When the Y_Hf–F_O complex in ferroelectric orthorhombic HfO2 (charge -1, spin 1/2, on the O site with 3 Hf at a mean 2.10 Å, about C1 symmetry, nucleus: Hf with 6 O at 2.07 to 2.40 Å and 1 F at 2.16 Å, with the most spin) is calculated with DD-PBE0 on HSE06 geometries (remark: this charge is never the stable one; the electron may be partly the host's own), the spin density integrated over the atom's Voronoi cell is 0.271 electrons.
When the Mg_Si–Cl_C complex in 4H-SiC (4H polytype, charge 0, spin 1/2, on the hexagonal site of C and the quasi-cubic site of Si, about C1 symmetry, nucleus: C with 4 Si at 1.88 to 1.90 Å, 4.39 Å from the atom with the most spin) is calculated with r2SCAN on HSE06 geometries, the spin density integrated over the atom's Voronoi cell is 0.016 electrons.
We ran PBEsol on HSE06 geometries on the Ni_i–In_Si complex in diamond cubic Si (charge 0, spin 1/2, about Cs symmetry, nucleus: Si with 1 Ni at 2.27 Å and 4 Si at 2.34 to 2.45 Å, 2.27 Å from the atom with the most spin) and found that its spin density integrated over the atom's Voronoi cell is 0.051 electrons.
We ran DD-PBE0 on HSE06 geometries on the Sc_Zr–La_Zr complex in monoclinic ZrO2 (charge -1, spin 1/2, about C1 symmetry, nucleus: La with 7 O at 2.25 to 2.48 Å, part of the defect, 2.37 Å from the atom with the most spin) (remark: this charge is never the stable one) and found that its spin density integrated over the atom's Voronoi cell is 0.023 electrons.
When the La_Zr–F_O complex in HfZrO4 [Pc] (polar orthorhombic phase, Hf and Zr in alternate (001) planes, charge -1, spin 1/2, on the O site with 1 Hf and 2 Zr at a mean 2.11 Å, about C1 symmetry, nucleus: Zr with 7 O at 2.07 to 2.22 Å, 3.3 Å from the atom with the most spin) is calculated with r2SCAN on HSE06 geometries (remark: this charge is never the stable one), the spin density integrated over the atom's Voronoi cell is 0.112 electrons.